DFT results

Hf$_{5}$Zn (P$\bar{6}$2m, #189) was studied in r²SCAN+SOC, where its density of states within about 0.2 eV of the Fermi energy equals 0.670 states/eV per atom.

Hf$_{3}$TaN (Pm$\bar{3}$m, #221) was studied in r²SCAN, where its density of states within about 0.2 eV of the Fermi energy equals 0.516 states/eV per atom, its Drude ħω_p (rms average over x, y and z) equals 4.576 eV and its orientation-averaged ρλ product equals 12.63 10⁻¹⁶ Ω m².

Mo$_{3}$Sn (P4/mmm, #123) was studied in HSE06, where its density of states within about 0.2 eV of the Fermi energy equals 0.690 states/eV per atom and its avg. Fermi velocity v$_{F}$ equals 4.679 10⁵ m/s.

Within HSE06, InP (indium(III) phosphide) (Fm$\bar{3}$m, #225) (cell parameters taken from ScP) is found to have a density of states within about 0.2 eV of the Fermi energy of 0.387 states/eV per atom and an avg. Fermi velocity v$_{F}$ of 7.990 10⁵ m/s.

Within TPSS, TiWVC$_{3}$ (P3m1, #156) is found to have a density of states within about 0.2 eV of the Fermi energy of 0.479 states/eV per atom.

Rh$_{5}$Ge$_{3}$ (Cmmm, #65) (cell parameters taken from Rh$_{5}$Sn$_{3}$) was studied in rev-vdW-DF2, where its density of states within about 0.2 eV of the Fermi energy equals 0.521 states/eV per atom.

Within GGA-PBEsol, AuAgSn (P4/nmm, #129) is found to have a density of states within about 0.2 eV of the Fermi energy of 0.335 states/eV per atom, a Drude ħω_p (rms average over x, y and z) of 7.535 eV, an ω$_{p}$ (basal plane) of 7.887 eV, a c-axis unscreened plasma energy of 6.776 eV, an orientation-averaged ρλ product of 10.01 10⁻¹⁶ Ω m² and an ab-plane ρ × λ of 9.147 10⁻¹⁶ Ω m².

In3Ga (Pm-3m) was studied in HSE06 (remark: doubtful: differences from other cells or methods may come from unequal k-meshes, smearings or other settings), where its density of states within about 0.2 eV of the Fermi energy equals 0.414 states/eV per atom and its avg. Fermi velocity v$_{F}$ equals 12.59 10⁵ m/s.

Within r²SCAN+SOC, Zr$_{2}$Ni$_{2}$Sn (Cmmm, #65) (biaxially strained by +0.75% in the (010) plane) is found to have a density of states within about 0.2 eV of the Fermi energy of 0.594 states/eV per atom, a strain energy of 1.413 meV atom⁻¹ and a mean in-plane stress σ$_{∥}$ (positive = tensile) of 1.717 GPa.

Within OFR2, Ta6BSi2 (P-62m) is found to have a density of states within about 0.2 eV of the Fermi energy of 0.980 states/eV per atom.

Mo2GaC (P-6m2) was studied in HSE06, where its density of states within about 0.2 eV of the Fermi energy equals 0.378 states/eV per atom, its avg. Fermi velocity v$_{F}$ equals 5.383 10⁵ m/s, its arithmetic mean of the Voigt and Reuss shear moduli equals 149.5 GPa, its Young's modulus (Voigt–Reuss–Hill average) equals 371.4 GPa, its elastic stiffness coefficient c$_{11}$ equals 413.2 GPa and its elastic stiffness coefficient c$_{12}$ equals 185.6 GPa.

CaLaAuCu (F$\bar{4}$3m, #216) was studied in r²SCAN-L, where its density of states within about 0.2 eV of the Fermi energy equals 0.730 states/eV per atom and its avg. Fermi velocity v$_{F}$ equals 4.497 10⁵ m/s.